compound  space group  case  functional  remark  result
Ba2N2Ni  I4/mmm  -  PBEsol+SOC  -  calculated band gap 0.00 eV
PtSe3TeZr  Cm  -  r²SCAN+D3(BJ)  -  lattice constant a 14.27 Å; lattice constant b 3.754 Å; lattice constant c 6.281 Å; density 7.113 g/cm³; mean distance to the nearest neighbour 2.582 Å; β of the conventional cell 115.4 °
AgAlGeO4  I-4  +2.4% biaxial strain in the (001) plane  HLE17  -  mean electron effective mass 0.58 electron masses
Hf2CTe  P63/mmc  -  HSE06  doubtful: it includes the strain energy of another functional's geometry  formation energy -1.00 eV per atom
Ga2NiPdZr8  P422  -  r2SCAN  -  density 7.205 g/cm³; mean distance to the nearest neighbour 2.758 Å; lattice constant a 6.672 Å; lattice constant c 5.356 Å; mean distance from the Pd site to its 10 nearest neighbours 2.806 Å
chloranil (C6Cl4O2)  -  under 1.5 GPa  LDA  -  calculated band gap 1.05 eV
CuNb3  Cmmm  -  SevenNet-0 (machine-learned potential)  -  formation energy 0.08 eV per atom
Cu2NaSe4V  P-42m  -  MACE-MPA-0 (machine-learned potential)  -  formation energy -0.63 eV per atom
Al3CoTi4  Cm  biaxially strained by +0.5% in the (001) plane  r2SCAN  -  density of states within about 0.2 eV of the Fermi level 0.866 states/eV per atom; energy relative to the unstrained cell 0.393 meV/atom; mean in-plane stress, positive in tension 0.863 GPa
LaPt2Zn2  P4/mmm  -  r2SCAN  -  lowest optical phonon at the zone centre (negative if imaginary) 69.30 cm⁻¹
rhombohedral AlBiO3  R3c  biaxially strained by +2% in the (10-10) plane  TASK  -  calculated smallest direct gap 4.354 eV
F6MgMn  Fm-3m  spin-parallel state  LDA  -  volume 13.1 Å³ per atom